Relaxed structures from a DFT study of these cases:
- an O vacancy with 2 N in place of 2 O beside it near the interface of amorphous HfO2 on amorphous SiO2
- an O vacancy near the interface of amorphous HfO2 on amorphous SiO2

They can include metastable forms and reference structures, such as a clean host or a free molecule. Learned potentials proposed many of the starting structures, and made any amorphous part.

A periodic cell (Hf40N2O147Si35), relaxed in r2SCAN:
224
Lattice="11 0 0 0 11 0 0 0 24.3671" pbc="T T T"
O 7.035 3.669 0.078
Hf 8.031 7.364 0.119
Si 8.032 2.377 0.178
Hf 3.242 10.775 0.289
O 1.161 3.292 0.538
O 0.793 8.645 0.457
O 7.093 1.229 0.928
Hf 4.331 7.626 0.925
O 9.343 2.827 1.06
Hf 10.621 4.696 1.125
O 6.253 8.044 1.235
Hf 10.797 10.257 1.188
O 1.511 0.314 1.302
O 8.72 5.809 1.388
O 9.059 8.723 1.386
Hf 7.317 10.1 1.494
O 3.953 0.882 1.891
O 3.344 9.287 1.933
O 9.175 0.189 1.997
Hf 2.271 2.224 2.079
O 0.594 6.037 2.262
O 4.326 3.331 2.39
O 3.454 6.744 2.497
Hf 5.727 1.919 2.663
O 0.245 9.168 2.948
O 5.825 10.761 2.89
O 7.455 2.973 2.957
O 0.359 1.884 3.071
Hf 9.332 1.938 3.108
O 1.989 3.955 3.139
Hf 7.887 4.957 3.107
O 9.867 4.191 3.201
Hf 1.697 7.715 3.242
O 7.617 9.212 3.31
Hf 9.399 8.326 3.438
Hf 3.871 4.965 3.547
O 5.964 5.476 3.521
Hf 3.711 10.519 3.543
O 2.592 1.133 3.96
O 8.328 6.688 4.189
O 8.221 0.62 4.345
Hf 0.441 5.087 4.266
O 10.944 7.172 4.455
O 2.76 8.84 4.544
O 5.402 1.643 4.599
O 2.223 6.104 4.65
Hf 6.681 10.181 4.825
Hf 1.112 1.945 5.098
O 9.99 2.303 5.193
O 3.965 3.913 5.279
O 7.657 4.448 5.335
O 4.683 10.228 5.258
O 6.163 8.249 5.379
O 9.279 9.068 5.352
Hf 6.588 6.283 5.463
O 1.344 3.882 5.645
O 4.548 6.348 5.629
O 0.298 0.147 5.693
O 10.201 5.316 5.955
Hf 9.21 0.366 6.097
Hf 4.171 8.397 6.147
Hf 4.454 2.183 6.305
Hf 9.856 7.304 6.277
Hf 9.076 3.662 6.513
Hf 2.839 5.192 6.556
O 2.458 1.604 6.652
O 7.312 10.678 6.682
O 7.997 6.716 7.025
O 0.485 8.13 7.117
O 8.422 1.858 7.179
Hf 0.866 10.169 7.305
O 5.973 2.84 7.492
O 2.78 9.602 7.486
O 4.884 0.573 7.57
O 3.384 6.946 7.65
O 9.848 10.361 7.791
O 0.091 3.098 7.856
O 3.478 3.722 7.877
O 1.278 5.614 7.886
O 5.183 8.824 7.886
Hf 6.804 0.992 8.22
O 8.874 4.324 8.384
O 5.742 5.783 8.382
Hf 1.871 2.342 8.607
Hf 1.728 7.512 8.715
O 0.933 0.527 8.787
Hf 7.858 6.041 9.001
Hf 4.071 10.435 9.044
Hf 10.906 4.621 9.145
Hf 5.239 3.93 9.194
O 9.877 6.566 9.197
Hf 5.013 7.497 9.259
O 3.412 1.368 9.529
O 0.482 9.002 9.607
O 6.133 10.471 9.578
O 8.459 1.082 9.651
O 7.021 7.708 9.734
O 3.262 8.436 9.747
Hf 10.141 10.84 9.789
O 6.031 2.193 10.029
O 7.026 4.579 10.182
N 1.327 3.542 10.279
O 1.279 6.332 10.38
Hf 8.014 2.859 10.64
O 9.152 9.299 10.742
N 4.022 4.052 10.841
O 9.784 3.784 10.861
Hf 10.466 7.678 10.853
Hf 7.119 9.416 10.994
O 10.743 0.928 11.264
O 5.196 8.433 11.275
O 3.968 10.725 11.256
Hf 4.151 1.97 11.389
Hf 2.375 5.033 11.61
O 8.911 6.674 11.738
Hf 0.207 2.699 11.865
Si 4.223 9.417 12.173
O 7.287 10.956 12.173
O 2.376 2.025 12.387
O 7.873 2.465 12.518
O 0.455 7.528 12.537
O 5.402 1.706 12.884
O 7.266 8.242 12.943
O 2.92 8.811 12.917
Si 6.939 1.247 13.076
O 0.947 4.402 13.062
O 3.362 5.976 13.107
Si 8.374 7.04 13.198
O 5.215 9.787 13.439
O 0.311 2.03 13.816
Si 1.816 1.506 13.857
O 7.677 5.83 14.002
O 1.911 10.924 13.963
Si 0.085 7.503 14.099
Si 6.173 8.689 14.128
O 9.477 7.734 14.164
Si 2.269 9.409 14.289
O 9.623 4.197 14.425
Si 4.288 6.091 14.411
O 5.366 7.33 14.388
O 7.331 0.936 14.611
Si 0.219 4.549 14.562
O 5.016 4.645 14.626
O 0.929 8.678 14.794
O 2.789 2.165 14.946
O 0.425 6.128 14.851
Si 8.322 4.86 15.139
O 7.078 9.375 15.283
O 3.325 9.322 15.509
O 7.195 3.851 15.73
Si 7.657 10.854 15.739
O 3.538 6.372 15.842
O 0.707 3.863 15.937
Si 5.582 3.907 15.96
O 4.992 2.421 16.234
O 9.225 10.93 16.177
Si 3.45 1.977 16.401
O 8.844 5.757 16.382
O 0.373 1.371 16.868
O 3.226 0.491 16.951
Si 3.402 9.906 17.007
O 6.871 0.235 17.093
Si 0.962 2.877 17.186
O 5.034 4.74 17.255
Si 4.317 6.203 17.259
Si 10.038 0.608 17.413
O 2.564 2.877 17.42
O 5.589 7.189 17.453
O 4.846 9.663 17.625
Si 8.963 5.747 17.984
O 2.401 9.111 17.993
O 9.196 1.737 18.241
Si 6.191 10.29 18.187
O 10.323 6.483 18.438
O 3.272 6.575 18.435
O 10.356 10.479 18.533
O 0.257 3.346 18.57
O 8.814 4.254 18.554
O 7.091 9.005 18.588
O 7.793 6.529 18.71
Si 6.543 7.487 18.721
Si 9.733 3.045 19.042
Si 2.643 7.934 19.088
O 5.94 0.17 19.504
O 1.246 7.579 19.737
Si 10.706 7.192 19.837
O 5.831 7.177 20.137
Si 9.891 10.156 20.054
O 9.881 8.548 20.19
O 3.599 8.47 20.301
O 8.426 10.736 20.424
Si 7.005 0.465 20.67
O 9.632 2.888 20.661
O 7.184 2.057 20.771
O 10.467 6.143 21.058
O 10.944 10.875 21.072
Si 4.67 7.603 21.164
Si 8.317 2.842 21.609
O 3.888 6.312 21.752
O 7.753 4.305 21.987
O 6.328 10.963 22.039
O 5.388 8.496 22.33
Si 0.432 0.316 22.543
O 1.034 7.523 22.517
O 0.991 1.857 22.561
Si 10.659 6.596 22.606
O 5.168 4.233 22.698
O 2.573 4.121 22.789
Si 3.848 5.158 22.906
O 1.737 10.284 22.919
O 8.541 2.051 23.026
O 9.412 7.461 23.111
Si 6.099 9.76 23.055
Si 6.666 4.618 23.158
Si 1.934 2.807 23.506
Si 1.619 8.663 23.462
O 6.765 6.153 23.569
O 10.806 5.373 23.662
O 10.403 10.975 23.712
O 7.487 9.378 23.815
O 3.188 8.621 23.86
O 3.053 1.812 24.145
O 3.919 5.933 24.321
O 5.206 10.3 24.31

A periodic cell (Hf40N2O147Si35), relaxed in r2SCAN:
224
Lattice="11 0 0 0 11 0 0 0 24.3671" pbc="T T T"
O 7.005 3.717 0.045
Hf 8.041 7.369 0.145
Si 7.96 2.401 0.167
Hf 3.317 10.788 0.216
O 1.194 3.268 0.561
O 0.777 8.761 0.555
O 6.997 1.292 0.926
Hf 4.329 7.624 0.896
O 9.28 2.832 1.053
Hf 10.601 4.635 1.146
O 1.646 0.277 1.245
O 6.245 8.023 1.202
O 9.049 8.743 1.381
Hf 10.81 10.437 1.373
O 8.722 5.867 1.504
Hf 7.255 10.107 1.463
O 3.981 0.912 1.872
O 3.425 9.289 1.896
O 8.988 0.168 1.966
Hf 2.21 2.1 2.067
O 0.681 5.874 2.272
O 4.18 3.408 2.519
O 3.471 6.726 2.48
Hf 5.65 1.977 2.7
O 0.151 1.401 2.835
O 5.833 10.795 2.925
O 7.369 3.048 2.981
O 0.216 9.169 2.99
Hf 9.238 1.913 3.075
O 9.831 4.138 3.21
Hf 7.92 5.001 3.235
Hf 1.668 7.678 3.219
O 7.535 9.117 3.267
O 1.522 3.452 3.417
Hf 9.355 8.296 3.376
Hf 3.737 10.469 3.515
Hf 4.042 5.107 3.674
O 6.004 5.531 3.667
O 2.526 1.002 3.916
O 8.157 0.622 4.335
Hf 0.419 5.007 4.309
O 8.391 6.691 4.341
O 10.955 7.136 4.372
O 2.772 8.768 4.497
O 5.315 1.681 4.624
O 2.221 5.996 4.59
Hf 6.696 10.081 4.81
Hf 1.152 1.998 5.019
O 10.035 2.324 5.132
O 4.709 10.161 5.231
O 3.916 3.892 5.316
O 9.267 9.138 5.267
O 7.685 4.446 5.463
O 6.178 8.172 5.477
O 4.488 6.313 5.593
O 0.306 0.172 5.663
O 1.304 3.899 5.821
Hf 6.572 6.217 5.758
Hf 9.24 0.351 6.008
O 10.208 5.33 5.979
Hf 9.859 7.337 6.17
Hf 4.179 8.365 6.176
Hf 4.434 2.185 6.353
O 2.427 1.619 6.638
Hf 9.154 3.636 6.576
Hf 2.788 5.17 6.574
O 7.325 10.635 6.667
O 8.434 1.834 7.112
O 8.106 6.879 7.055
O 0.451 8.17 7.08
Hf 0.838 10.215 7.287
O 2.742 9.621 7.443
O 4.882 0.52 7.526
O 5.982 2.786 7.591
O 3.281 6.972 7.575
O 9.805 10.419 7.768
O 3.484 3.681 7.891
O 1.241 5.63 7.948
O 0.064 3.11 7.99
O 5.943 5.758 7.957
O 5.099 8.738 7.956
Hf 6.821 0.916 8.122
O 8.888 4.354 8.421
Hf 1.878 2.341 8.613
Hf 1.661 7.545 8.678
O 0.873 0.572 8.756
Hf 7.884 6.129 8.946
Hf 4.072 10.299 8.957
Hf 5.228 4.112 9.117
Hf 10.904 4.685 9.212
O 9.864 6.607 9.229
Hf 4.834 7.269 9.421
O 3.356 1.251 9.539
O 8.331 1.228 9.645
O 0.424 9.081 9.581
O 6.107 10.532 9.616
O 3.186 8.442 9.739
O 6.89 7.629 9.785
Hf 10.083 10.925 9.751
O 7.002 4.674 10.113
N 4.032 5.466 10.162
O 5.688 2.514 10.343
N 1.517 3.659 10.319
O 1.113 6.46 10.414
Hf 7.989 2.977 10.649
O 9.058 9.359 10.652
O 9.82 3.793 10.899
Hf 10.419 7.774 10.859
Hf 7.048 9.36 10.985
O 10.734 1.055 11.173
O 5.122 8.325 11.319
O 3.924 10.565 11.306
Hf 4.204 1.554 11.424
Hf 2.436 5.308 11.427
O 8.915 6.714 11.768
Hf 0.329 2.781 11.878
O 7.283 10.898 12.174
Si 4.181 9.267 12.252
O 2.515 2.101 12.381
O 7.786 2.463 12.494
O 0.381 7.721 12.564
O 5.385 1.515 12.984
O 7.226 8.219 12.957
O 2.88 8.686 13
Si 6.968 1.186 13.089
O 0.907 4.478 13.057
O 3.402 5.892 13.115
Si 8.359 7.046 13.227
O 5.177 9.713 13.477
Si 1.929 1.529 13.839
O 0.408 1.974 13.755
O 2.113 10.943 13.875
O 7.68 5.82 14.025
Si 0.031 7.618 14.127
O 9.418 7.777 14.216
Si 6.165 8.644 14.173
Si 2.256 9.42 14.325
Si 4.292 6.034 14.437
O 5.366 7.282 14.437
O 9.642 4.229 14.466
O 7.449 0.896 14.602
Si 0.231 4.652 14.553
O 5.037 4.601 14.673
O 0.42 6.236 14.848
O 0.848 8.821 14.825
O 2.839 2.196 14.966
Si 8.333 4.871 15.179
O 7.077 9.351 15.306
O 3.284 9.299 15.559
O 7.217 3.855 15.787
Si 7.688 10.821 15.76
O 0.747 3.921 15.903
O 3.524 6.328 15.856
Si 5.604 3.9 16.025
O 9.242 10.873 16.243
O 5.007 2.418 16.319
Si 3.453 1.995 16.441
O 8.853 5.785 16.411
O 0.35 1.418 16.843
O 3.185 0.503 16.958
Si 3.369 9.921 17.041
O 6.857 0.238 17.073
Si 0.946 2.925 17.158
O 5.045 4.755 17.302
Si 4.305 6.208 17.279
Si 10.05 0.629 17.44
O 2.546 2.9 17.432
O 5.568 7.21 17.461
O 4.821 9.687 17.635
Si 8.96 5.774 18.015
O 2.366 9.136 18.029
O 9.177 1.764 18.224
Si 6.17 10.317 18.184
O 3.251 6.599 18.442
O 0.223 3.394 18.535
O 10.325 6.493 18.482
O 8.78 4.283 18.583
O 7.063 9.033 18.597
O 10.412 10.554 18.601
O 7.792 6.577 18.716
Si 6.526 7.511 18.728
Si 9.711 3.068 19.036
Si 2.63 7.954 19.112
O 5.917 0.216 19.485
O 1.249 7.595 19.792
Si 10.706 7.211 19.878
O 5.821 7.186 20.143
Si 9.883 10.185 20.094
O 9.879 8.573 20.2
O 3.608 8.506 20.297
O 8.398 10.752 20.393
Si 6.985 0.486 20.655
O 9.622 2.885 20.653
O 7.165 2.076 20.765
O 10.483 6.16 21.099
Si 4.656 7.618 21.164
O 10.868 10.888 21.179
Si 8.304 2.855 21.602
O 3.848 6.334 21.725
O 7.755 4.328 21.959
O 6.312 10.955 22.016
O 5.371 8.496 22.341
Si 0.406 0.35 22.625
O 0.973 1.888 22.576
O 5.165 4.275 22.638
O 1.021 7.528 22.628
Si 10.655 6.596 22.655
O 2.56 4.138 22.778
Si 3.834 5.175 22.875
O 1.713 10.308 22.94
O 8.496 2.061 23.022
Si 6.133 9.745 23.035
Si 6.659 4.657 23.118
O 9.407 7.465 23.128
Si 1.955 2.813 23.499
O 6.777 6.184 23.541
Si 1.572 8.712 23.547
O 10.764 5.353 23.699
O 7.517 9.367 23.785
O 10.431 0.074 23.854
O 3.17 8.654 23.86
O 3.099 1.808 24.068
O 3.91 5.94 24.29
O 5.285 10.292 24.326

A periodic cell (Hf40N2O147Si35, charge +1, net moment 1 μB), relaxed in r2SCAN:
224
Lattice="11 0 0 0 11 0 0 0 24.3671" pbc="T T T"
O 6.98 3.7 0.053
Hf 7.99 7.372 0.113
Si 7.946 2.391 0.157
Hf 3.239 10.775 0.257
O 0.711 8.698 0.488
O 1.126 3.29 0.578
O 6.999 1.276 0.94
Hf 4.285 7.617 0.911
O 9.263 2.832 1.046
Hf 10.562 4.678 1.144
O 6.2 8.033 1.208
O 1.539 0.274 1.296
Hf 10.75 10.325 1.274
O 9.012 8.731 1.383
O 8.665 5.855 1.46
Hf 7.245 10.115 1.473
O 3.935 0.897 1.887
O 3.345 9.282 1.931
O 9.025 0.17 1.979
Hf 2.182 2.134 2.068
O 0.605 5.949 2.296
O 4.186 3.392 2.496
O 3.429 6.723 2.505
Hf 5.642 1.97 2.694
O 5.806 10.799 2.934
O 0.195 1.62 2.96
O 7.355 3.041 2.986
O 0.191 9.154 2.965
Hf 9.235 1.942 3.069
O 9.798 4.179 3.208
Hf 7.86 5.015 3.186
Hf 1.657 7.707 3.249
O 7.523 9.146 3.279
O 1.639 3.602 3.402
Hf 9.329 8.301 3.408
Hf 3.707 10.493 3.533
Hf 3.958 5.064 3.659
O 5.936 5.502 3.66
O 2.545 1.061 3.957
O 8.146 0.64 4.337
Hf 0.368 5.07 4.314
O 8.328 6.686 4.294
O 10.931 7.187 4.446
O 2.743 8.808 4.546
O 5.307 1.69 4.636
O 2.183 6.045 4.626
Hf 6.69 10.107 4.824
Hf 1.104 2.079 4.967
O 9.973 2.391 5.167
O 4.696 10.186 5.248
O 3.868 3.894 5.345
O 9.214 9.135 5.302
O 7.612 4.454 5.471
O 6.156 8.198 5.476
O 0.253 0.24 5.551
O 4.453 6.338 5.611
Hf 6.546 6.234 5.727
O 1.253 3.933 5.815
Hf 9.211 0.419 6.024
O 10.143 5.37 5.976
Hf 4.173 8.388 6.174
Hf 4.378 2.166 6.328
Hf 9.87 7.397 6.252
Hf 9.088 3.701 6.565
Hf 2.751 5.214 6.57
O 2.353 1.581 6.681
O 7.326 10.666 6.696
O 8.394 1.888 7.142
O 8.072 6.877 7.052
O 0.443 8.37 7.078
Hf 0.933 10.423 7.184
O 4.86 0.543 7.539
O 2.741 9.593 7.469
O 5.918 2.814 7.58
O 3.342 6.942 7.681
O 1.157 5.778 7.811
O 9.91 10.523 7.757
O 3.427 3.749 7.948
O 0.111 3.161 8.034
O 5.913 5.776 8.006
O 5.098 8.781 7.962
Hf 6.809 0.949 8.144
O 8.898 4.4 8.449
Hf 1.664 7.689 8.6
Hf 1.882 2.404 8.689
O 0.954 0.585 8.804
Hf 7.873 6.161 8.97
Hf 4.071 10.357 8.995
Hf 5.244 4.08 9.097
O 9.861 6.739 9.135
Hf 10.929 4.77 9.177
Hf 4.831 7.333 9.366
O 3.4 1.33 9.582
O 6.109 10.554 9.61
O 8.34 1.223 9.658
O 6.869 7.689 9.729
O 0.433 9.11 9.721
O 3.191 8.511 9.752
Hf 10.146 10.894 9.757
O 6.957 4.692 10.122
O 1.102 6.498 10.223
O 5.744 2.506 10.332
N 3.946 5.444 10.288
N 1.486 3.789 10.385
Hf 8.008 2.984 10.64
O 9.081 9.336 10.674
Hf 10.441 7.72 10.832
O 9.818 3.846 10.908
Hf 7.07 9.382 10.963
O 10.768 1.088 11.149
O 5.138 8.334 11.287
O 3.997 10.618 11.322
Hf 4.228 1.608 11.471
O 8.829 6.621 11.549
Hf 2.15 5.501 11.682
Hf 0.305 2.803 11.88
Si 4.218 9.284 12.226
O 7.284 10.876 12.201
O 2.491 2.072 12.386
O 7.844 2.439 12.481
O 0.618 7.084 12.48
O 7.231 8.142 12.885
O 2.86 8.728 12.879
O 5.432 1.547 13.009
Si 8.345 6.936 13.043
Si 7.011 1.184 13.105
O 0.963 4.445 13.164
O 3.431 5.977 13.154
O 5.195 9.651 13.489
Si 1.896 1.522 13.845
O 0.383 2.013 13.774
O 7.739 5.729 13.912
O 9.539 7.676 13.854
O 2.023 10.931 13.877
Si 0.122 7.375 14.014
Si 6.233 8.601 14.148
Si 2.223 9.396 14.231
O 9.661 4.155 14.547
Si 4.337 6.037 14.481
O 5.456 7.243 14.496
O 7.494 0.892 14.616
O 0.815 8.708 14.564
Si 0.247 4.538 14.672
O 5.029 4.574 14.66
O 2.833 2.159 14.968
O 0.396 6.133 14.981
Si 8.331 4.855 15.164
O 7.204 9.315 15.221
O 3.211 9.212 15.477
Si 7.79 10.779 15.728
O 7.214 3.844 15.763
O 3.553 6.309 15.888
O 0.779 3.833 16.012
Si 5.603 3.845 16.001
O 9.355 10.843 16.168
O 5.045 2.343 16.256
Si 3.495 1.914 16.419
O 8.768 5.861 16.361
O 3.237 0.41 16.896
O 0.443 1.323 16.889
Si 3.43 9.828 16.951
O 7.012 0.127 17.09
Si 1.026 2.818 17.25
O 5.022 4.659 17.292
Si 4.287 6.112 17.33
Si 10.104 0.559 17.427
O 4.939 9.611 17.396
O 2.631 2.799 17.467
O 5.537 7.105 17.578
Si 8.962 5.758 17.965
O 2.48 9.046 17.986
Si 6.222 10.204 18.13
O 9.233 1.699 18.205
O 8.908 4.221 18.407
O 10.302 6.521 18.436
O 3.203 6.473 18.476
O 0.312 3.264 18.635
O 7.062 8.913 18.63
O 10.395 10.454 18.575
O 7.772 6.423 18.775
Si 6.531 7.396 18.814
Si 9.75 3.01 19.016
Si 2.643 7.878 19.101
O 5.893 0.111 19.415
O 1.226 7.617 19.753
Si 10.69 7.202 19.852
Si 9.856 10.149 20.078
O 5.857 7.104 20.25
O 9.848 8.542 20.225
O 3.637 8.431 20.273
O 8.371 10.723 20.366
Si 6.936 0.425 20.605
O 9.544 2.882 20.625
O 7.102 2.018 20.73
O 10.466 6.137 21.065
O 10.852 10.887 21.134
Si 4.647 7.565 21.203
Si 8.226 2.818 21.57
O 3.802 6.307 21.761
O 7.666 4.286 21.934
O 6.255 10.899 21.965
O 5.318 8.461 22.394
Si 0.367 0.339 22.589
O 0.923 1.88 22.585
Si 10.621 6.592 22.619
O 0.989 7.528 22.562
O 5.105 4.241 22.685
O 2.504 4.128 22.803
Si 3.783 5.152 22.911
O 1.678 10.304 22.935
O 8.444 2.044 23.003
Si 6.067 9.744 23.042
Si 6.609 4.629 23.123
O 9.365 7.454 23.102
Si 1.882 2.814 23.521
O 6.739 6.16 23.539
Si 1.543 8.691 23.499
O 10.745 5.373 23.691
O 10.368 0.032 23.792
O 7.459 9.383 23.799
O 3.122 8.645 23.88
O 3.006 1.814 24.143
O 3.865 5.926 24.324
O 5.208 10.32 24.311

A periodic cell (Hf40N2O147Si35, charge +2), relaxed in r2SCAN:
224
Lattice="11 0 0 0 11 0 0 0 24.3671" pbc="T T T"
O 6.978 3.689 0.111
Hf 7.975 7.392 0.075
Si 7.957 2.377 0.164
Hf 3.186 10.748 0.262
O 0.702 8.638 0.469
O 1.106 3.3 0.568
O 7.008 1.24 0.924
Hf 4.279 7.612 0.908
O 9.275 2.83 1.048
Hf 10.563 4.704 1.115
Hf 10.72 10.251 1.22
O 1.47 0.268 1.329
O 8.674 5.797 1.307
O 6.195 8.066 1.252
O 8.984 8.704 1.416
Hf 7.254 10.098 1.502
O 3.901 0.86 1.873
O 3.298 9.26 1.937
O 9.075 0.191 1.994
Hf 2.189 2.157 2.041
O 0.548 6.004 2.325
O 4.173 3.324 2.372
O 3.376 6.721 2.485
Hf 5.642 1.929 2.615
O 7.36 2.979 2.93
O 5.784 10.797 2.916
O 0.24 1.793 3.027
Hf 7.785 4.96 2.956
O 0.175 9.136 2.975
Hf 9.256 1.958 3.079
O 9.76 4.223 3.192
Hf 1.642 7.701 3.249
O 1.795 3.749 3.347
O 7.587 9.271 3.358
Hf 3.813 4.96 3.523
O 5.849 5.462 3.453
Hf 9.332 8.315 3.482
Hf 3.668 10.502 3.52
O 2.56 1.112 3.951
O 8.202 6.659 4.057
Hf 0.325 5.101 4.325
O 8.207 0.673 4.384
O 10.88 7.174 4.542
O 5.401 1.696 4.598
O 2.166 6.074 4.632
O 2.72 8.831 4.562
Hf 6.658 10.246 4.855
Hf 1.104 2.115 4.962
O 9.932 2.489 5.223
O 3.901 3.926 5.28
O 7.47 4.453 5.32
O 4.643 10.271 5.257
Hf 6.553 6.33 5.37
O 6.14 8.308 5.399
O 9.195 9.003 5.429
O 0.223 0.314 5.551
O 4.513 6.381 5.611
O 1.264 3.956 5.798
O 10.09 5.351 6.003
Hf 9.19 0.535 6.124
Hf 4.163 8.435 6.133
Hf 4.438 2.201 6.259
Hf 9.848 7.366 6.409
Hf 8.887 3.789 6.482
Hf 2.809 5.252 6.527
O 2.41 1.589 6.621
O 7.322 10.769 6.728
O 7.911 6.659 7.022
O 0.482 8.344 7.112
Hf 0.954 10.372 7.107
O 8.376 1.979 7.237
O 2.781 9.606 7.463
O 4.869 0.625 7.56
O 5.907 2.914 7.562
O 3.39 6.981 7.677
O 1.202 5.784 7.781
O 9.964 10.516 7.753
O 3.438 3.754 7.868
O 5.16 8.889 7.894
O 0.19 3.102 8.155
Hf 6.782 1.039 8.261
O 8.944 4.394 8.459
O 5.662 5.772 8.514
Hf 1.964 2.339 8.557
Hf 1.712 7.678 8.637
O 1.092 0.483 8.759
Hf 7.798 6.082 9.035
O 9.847 6.747 9.048
Hf 4.051 10.469 9.021
Hf 10.959 4.793 9.103
Hf 5.141 3.905 9.201
Hf 4.964 7.546 9.249
O 3.489 1.416 9.565
O 6.103 10.541 9.593
O 8.46 1.123 9.67
O 6.987 7.782 9.678
O 3.225 8.523 9.754
O 0.471 9.037 9.753
Hf 10.224 10.831 9.754
O 5.975 2.29 10.152
O 7.002 4.565 10.195
O 1.141 6.393 10.239
N 1.871 3.691 10.446
Hf 8.194 2.952 10.579
N 3.38 4.029 10.74
O 9.149 9.322 10.725
O 10.079 3.823 10.835
Hf 10.441 7.664 10.821
Hf 7.119 9.454 10.973
O 10.872 1.036 11.122
O 5.175 8.451 11.249
O 4.001 10.757 11.308
Hf 4.183 1.847 11.476
O 8.803 6.576 11.507
Hf 0.465 2.687 11.896
Hf 2.107 5.452 11.887
Si 4.233 9.41 12.188
O 7.3 10.945 12.2
O 7.984 2.468 12.426
O 2.421 1.903 12.483
O 0.61 7.043 12.49
O 7.235 8.158 12.85
O 2.869 8.853 12.85
O 5.5 1.754 12.913
Si 8.327 6.929 13.008
Si 7.051 1.285 13.065
O 0.98 4.4 13.219
O 3.447 6.106 13.18
O 5.219 9.721 13.463
O 0.326 2.039 13.814
O 9.535 7.672 13.8
O 7.735 5.727 13.888
Si 1.813 1.458 13.965
Si 0.1 7.327 14.026
Si 6.253 8.665 14.119
O 1.815 10.884 14.075
Si 2.223 9.364 14.264
Si 4.364 6.118 14.516
O 5.489 7.309 14.51
O 7.464 0.982 14.596
O 9.618 4.113 14.577
O 0.869 8.586 14.613
Si 0.197 4.473 14.723
O 5.007 4.63 14.662
O 2.786 2.14 15.022
O 0.33 6.073 14.982
Si 8.3 4.863 15.163
O 7.242 9.389 15.164
O 3.264 9.215 15.469
Si 7.796 10.856 15.692
O 7.179 3.861 15.756
O 3.569 6.373 15.915
Si 5.572 3.869 15.995
O 0.761 3.811 16.062
O 9.363 10.924 16.122
O 5.025 2.362 16.235
O 8.729 5.884 16.348
Si 3.492 1.91 16.46
O 3.265 0.403 16.929
O 0.462 1.317 16.933
Si 3.473 9.819 16.951
O 7.033 0.157 17.074
Si 1.035 2.809 17.311
O 4.995 4.666 17.294
Si 10.096 0.572 17.427
Si 4.289 6.13 17.36
O 4.99 9.608 17.364
O 2.639 2.798 17.514
O 5.545 7.107 17.613
Si 8.957 5.771 17.95
O 2.529 9.037 17.988
Si 6.26 10.213 18.11
O 9.238 1.707 18.225
O 8.929 4.228 18.371
O 10.299 6.542 18.4
O 3.204 6.467 18.509
O 10.345 10.429 18.547
O 7.103 8.923 18.611
O 0.319 3.26 18.689
O 7.779 6.417 18.797
Si 6.555 7.414 18.831
Si 9.745 3.024 19.029
Si 2.646 7.881 19.118
O 5.908 0.111 19.397
O 1.209 7.645 19.732
Si 10.678 7.211 19.824
Si 9.836 10.142 20.064
O 9.823 8.536 20.221
O 5.883 7.152 20.273
O 3.622 8.419 20.312
O 8.367 10.736 20.389
Si 6.925 0.428 20.607
O 9.511 2.918 20.634
O 7.077 2.023 20.749
O 10.457 6.13 21.027
O 10.861 10.875 21.101
Si 4.654 7.56 21.224
Si 8.199 2.83 21.581
O 3.834 6.277 21.77
O 7.64 4.291 21.982
O 6.227 10.888 21.955
O 5.31 8.443 22.436
O 0.979 7.526 22.515
Si 0.348 0.318 22.566
O 0.894 1.863 22.585
Si 10.618 6.58 22.579
O 5.088 4.201 22.75
O 2.492 4.11 22.796
Si 3.772 5.132 22.926
O 1.66 10.287 22.942
O 8.436 2.047 23.008
O 9.355 7.431 23.078
Si 6.038 9.755 23.051
Si 6.586 4.617 23.175
Si 1.852 2.805 23.512
Si 1.535 8.662 23.476
O 6.683 6.153 23.593
O 10.78 5.375 23.66
O 7.436 9.401 23.814
O 10.336 10.983 23.755
O 3.107 8.623 23.879
O 2.956 1.799 24.166
O 3.834 5.915 24.339
O 5.153 10.326 24.301
